[DFT-r2SCAN] Ba2 Nb1 O6 Pu1 in C2/m: electron effective mass along the b axis = 0.42 mₑ, electron mass parallel to the c-axis = 0.43 mₑ, electron effective mass m* parallel to the reciprocal axis a* = 12 mₑ
[DFT-HSE06] Ba1 Mo2 O12 P3 in R-3c: theoretical band gap E_g = 0.0 eV
[DFT-r2SCAN] Ag1 Pt3 in R-3m: DOS at the Fermi level (SOC included) = 1.05 per eV per atom
[DFT-r2SCAN] As2 Nb1 Ni4 in P42/mnm: Nb 4d orbital occupancy per atom = 4.5, occupied Nb 4d band center relative to the Fermi level = -2.62 eV, Ni 3d orbital occupancy per atom = 8.9, occupied Ni 3d band center relative to the Fermi level = -2.11 eV, As 4s orbital occupancy per atom = 1.5, occupied As 4s band center relative to the Fermi level = -13.03 eV
[DFT-r2SCAN] Co2 N1 Ni1 Pd1 in P4/mmm: formation enthalpy = 0.0 eV atom⁻¹
[r2SCAN+rVV10] C12H24MgO2 in P-1: distance to the convex hull = 224 meV atom⁻¹, atomization energy per atom = 4.20 eV atom⁻¹, ρ = 1.23 g/cm³
[DFT-r2SCAN] Ag6 In1 Sr12 in Im-3: Ag 4d orbital occupancy per atom = 9.9, occupied Ag 4d band center relative to the Fermi level = -5.07 eV, In 5s orbital occupancy per atom = 1.7, occupied In 5s band center relative to the Fermi level = -4.79 eV, In 5p orbital occupancy per atom = 3.7, occupied In 5p band center relative to the Fermi level = -0.79 eV
[DFT-r2SCAN] iron palladium in Pmma: mean ε2 over 800–2500 nm (interband only, no Drude term) = 24
[DFT-r2SCAN] Al1 Mo6 W5 in Immm: reflectivity at 450 nm = 53 %, reflectivity at 550 nm = 57 %, reflectivity at 633 nm = 59 %, reflectivity at 650 nm = 59 %
[DFT-r2SCAN] Cu1 Sc5 Zn4 in P4/mmm: first-neighbor distance r(Sc–Cu) = 2.82 Å, first-neighbor distance r(Sc–Zn) = 2.87 Å
[r2SCAN+rVV10 shifted to the HSE06 gap] BaIn2PaBr8 in P2/m: refractive index (589 nm, 26° from c) = 1.89, refractive index along the b axis at 589 nm = 1.97, n (λ = 589 nm, E at 42° to a) = 2.02
[DFT-r2SCAN] Ag2 La2 Ni1 in C2/m: reflectivity at 450 nm = 52 %, reflectivity at 550 nm = 52 %, reflectivity at 633 nm = 56 %, reflectivity at 650 nm = 56 %
[r2SCAN+rVV10] Ir2 Sb3 Sr3 in Cmcm: absorption cross section per particle volume (C_abs/V) for a small sphere immersed in water, 400 to 700 nm = 20 μm²/μm³, absorption cross section per particle volume (C_abs/V) for a small sphere immersed in water, 700 to 1350 nm = 9.1 μm²/μm³
[DFT-r2SCAN] Hf2FePtBi2 in I-42d: distance to the convex hull = 111 meV atom⁻¹, atomization energy per atom = 5.01 eV atom⁻¹, ρ = 13.48 g/cm³, ΔH_f (incl. SOC) = -0.352 eV atom⁻¹
[r2SCAN+U] cebaite Ba3Ce2(CO3)5F2: modulus of rigidity = 34.1 GPa, modulus of elasticity = 88.8 GPa, Poisson ratio (ν) = 0.30, ρ = 4.77 g/cm³, modulus of hydrostatic compression = 72.7 GPa, universal anisotropic index = 0.75 [experiment: density 4.81 g/cm³ (cebaite-(Ce), monoclinic, calculated from X-ray cell)]
[DFT-r2SCAN] Al9 Sr5 in R-3m: mean ε2 over 800–2500 nm (interband only, no Drude term) = 34
[r2SCAN shifted to the HSE06 gap] Ba1 C1 F1 in C2/m: direct absorption edge (α = 1 μm⁻¹) = 5.31 eV, theoretical offset of the absorption onset above the band gap = 0.72 eV, direct absorption edge (α = 10 μm⁻¹) = 5.54 eV, coefficient of direct absorption for 589 nm light = 0.00 per μm, photovoltaic efficiency limit of a 0.5 μm film from direct optical transitions = 0.0 %
[r2SCAN+rVV10] Br6 Ge2 Sr1 in P21/c: formation enthalpy = -1.1 eV atom⁻¹
[DFT-r2SCAN] B8 Ca2 Ru7 in P42/m: Ru 4d orbital occupancy per atom = 7.2, occupied Ru 4d band center relative to the Fermi level = -2.99 eV, B 2p orbital occupancy per atom = 2.4, occupied B 2p band center relative to the Fermi level = -4.71 eV
[r2SCAN+rVV10] beta-Pb3(PO4)2 in R-3m: m*_DOS (electrons) = 2.0 mₑ, effective density of states in the conduction band at 300 K = 7e+19 cm^-3, CB1–CB2 separation = 0.89 eV, hole effective mass m_p* = 1.8 mₑ, DOS effective mass m*_DOS (holes) = 7.4 mₑ, effective density of states in the valence band at 300 K = 5.1e+20 cm^-3
[r2SCAN shifted to the HSE06 gap] MgGeN2 in I-42d: refractive index in the long-wavelength limit = 2.11, ion-clamped dielectric constant = 4.46, optical constant n at 589 nm = 2.17, birefringence in the long-wavelength limit = 0.043, birefringence value (Δn) at λ = 589 nm = 0.050, Abbe's number = 29
[DFT-r2SCAN] Cu4 Ni1 Pd3 in P4/mmm: magnetic moment = 0.1 Bohr magnetons per atom
[r2SCAN+U] Ni2PdF8 in C2/m: average Bader volume of Ni = 8.8 Å^3, average Bader volume of Pd = 10.6 Å^3, average Bader volume of F = 12.4 Å^3
[DFT-r2SCAN] AgNiSe2 in P63/mmc: DOS at the Fermi level = 0.44 per eV per atom